Calculated properties

At the DFT (r2SCAN) level, LuNi4Au (F-43m) shows a number of electrons in occupied 5d states per Au atom of 9.6 and a centre of gravity of the occupied Au 5d states with respect to the Fermi energy of -4.79 eV.

At the DFT (r2SCAN) level, Sr2LaZn6 (P6/mmm) shows a mean atoms-in-molecules (AIM) charge on Sr of 1.34 e, a mean atoms-in-molecules (AIM) charge on La of 1.39 e and a mean atoms-in-molecules (AIM) charge on Zn of -0.68 e.

According to DFT (r2SCAN), MgIrGa4 (Pmma) has a heat of formation of -0.33 eV/atom.

At the DFT (r2SCAN) level, ScCoRh2B (P4/mmm) shows a small-sphere absorption in water over the 400–700 nm range of 11 μm²/μm³ and a small-sphere absorption in water over the 700–1350 nm range of 2.9 μm²/μm³.

According to hybrid DFT (HSE06), Tl2MnHf2S6 (C2/m) has a computed band-gap energy of 2.06 eV.

At the r²SCAN+U+rVV10 shifted to the HSE06 gap level, NiPtCl6 (P-31c) shows a n_∞ of 2.15, a high-frequency dielectric constant ε_∞ of 4.64, a n at 589 nm of 2.27, a Δn (long-wavelength limit) of 0.066, a birefringence at 589 nm of 0.080 and a V_d of 12.

At the DFT (r2SCAN) level, Na2AmAtO6 (R-3) shows a spacing between the uppermost valence band and the next one of like spin of 0.00 eV.

At the DFT (r2SCAN) level, RbCoH4 (C2/m) shows an electric field gradient V_zz at Rb of 3.81 ×10²¹ V/m², an asymmetry parameter of the electric field gradient at Rb of 0.58, an unsigned quadrupole coupling constant (QCC) of Rb of 12.3 MHz, a highest nuclear quadrupole resonance frequency of rubidium of 6.48 MHz, an electric field gradient V_zz at Co of 9.95 ×10²¹ V/m² and an asymmetry parameter of the electric field gradient at Co of 0.09.

According to r²SCAN+rVV10, RbNa3Ca4Cl12 (Im-3) has an electron band mass of 0.44 m₀.

At the r²SCAN+rVV10 level, Y8As3PTe4 (R-3m) (remark: metallic, and in good metals electrons carry most of the heat) shows a Pugh's ductility index (B/G) of 1.56, a longitudinal acoustic velocity of 4.91 km s⁻¹, a shear wave velocity of 2.89 km s⁻¹, an average sound velocity of 3.20 km s⁻¹, a Debye temperature θ_D of 320 K and a theoretical minimum κ_L of 0.67 W m-1 K-1.

According to DFT (r2SCAN), Ag4Au5Al (P4/mmm) has a small-sphere absorption in water over the 400–700 nm range of 27 μm²/μm³ and a small-sphere absorption in water over the 700–1350 nm range of 2.0 μm²/μm³.

At the r²SCAN+rVV10 level, KNiNpSe3 (P2_1/m) shows a centre of gravity of the occupied Np 5f states with respect to the Fermi energy of -0.76 eV, a number of electrons in occupied 4p states per Se atom of 4.6 and a centre of gravity of the occupied Se 4p states with respect to the Fermi energy of -2.87 eV.

At the hybrid DFT (HSE06) level, Ni3OF5 (P1) shows a largest magnitude of the magnetisation integrated over one Ni-centred atomic sphere of 1.83 Bohr magnetons and a largest magnitude of the magnetisation integrated over one O-centred atomic sphere of 0.82 Bohr magnetons.

At the r²SCAN+rVV10 level, C4H6EuN3O7 (P3_221) shows a number of electrons in occupied 2p states per O atom of 4.8, a mean energy of the filled oxygen 2p states measured from the valence band edge of -3.01 eV, a number of electrons in occupied 2p states per N atom of 3.3, a mean energy of the filled nitrogen 2p states measured from the valence band edge of -3.45 eV, a number of electrons in occupied 1s states per H atom of 0.4 and a mean energy of the filled hydrogen 1s states measured from the valence band edge of -6.48 eV.

According to DFT (r2SCAN), Sr2WN3 (P-1) has an n-type DOS effective mass of 1.2 m₀, an effective density of states in the conduction band at 300 K of 3.4e+19 per cm³, a gap to the next-higher conduction band of 0.61 eV, a hole mass of 4.9 m₀, a m_h* (DOS) of 8.1 m₀ and a N_v at 300 K of 5.8e+20 per cm³.

According to DFT (r2SCAN), Ni6AlGe (P4/mmm) has a Drude plasma frequency of 4.51 eV, a Fermi velocity v_F (rms) of 3.75 ×10⁵ m/s, an electrical resistivity times electron MFP of 9.82 ×10⁻¹⁶ Ω m², a minimum plasma frequency of 3.74 eV, a highest plasma frequency ω_p in any direction of 5.75 eV and a best-axis ρλ of 6.30 ×10⁻¹⁶ Ω m².

According to r²SCAN+rVV10, ZnSbO2Br (P2_1/m) has an electron band mass of 0.84 m₀.

At the DFT (r2SCAN) level, Ni (Fm-3m) shows an unscreened intraband plasma energy of 7.79 eV, a lowest volume plasmon energy E_p of 5.11 eV, a −Re(ε)/Im(ε) at a wavelength of 633 nm of 0.58, a solar absorptivity of the opaque material of 26 %, a VLT (10 nm film) of 17 % and an interband ε_2 averaged over 800–2500 nm of 29. Experimentally, it has a plasma energy of 4.9 eV.

According to DFT (r2SCAN), Ni2As (P4/nmm) has a reflectance at 450 nm of 46 %, a reflectance at 550 nm of 51 %, a reflectance at 633 nm of 55 % and a reflectance at 650 nm of 56 %.

According to DFT (r2SCAN), TaWB2 (Pmc2_1) has a C11 of 585 GPa, a C12 of 192 GPa, a C13 of 220 GPa, a C22 of 572 GPa, a C23 of 215 GPa and a C33 of 552 GPa.

At the DFT (r2SCAN) level, Pd14AuSn (Amm2) shows a mean atoms-in-molecules (AIM) charge on Pd of -0.05 e, a mean atoms-in-molecules (AIM) charge on Au of -0.28 e and a mean atoms-in-molecules (AIM) charge on Sn of 0.96 e.

At the DFT (r2SCAN) level, La2Rh3AuGa4 (P-4m2) shows a reflectance at 450 nm of 54 %, a reflectance at 550 nm of 56 %, a reflectance at 633 nm of 52 % and a reflectance at 650 nm of 52 %.

According to r²SCAN+rVV10, Ba2BiSe4 (Pbam) has a width of the energy range where the principal components of Re ε differ in sign of 0.00 eV and an interband ε_2 averaged over 800–2500 nm of 7.5.

At the r²SCAN+rVV10 level, Ag2HgSnTeS3 (Cm) shows an electron effective mass m_e* along the b direction of 0.059 m₀, an electron effective mass in a direction tilted 9 degrees from the a axis of 0.090 m₀ and an electron effective mass at 9° from the normal to the ab plane of 0.098 m₀.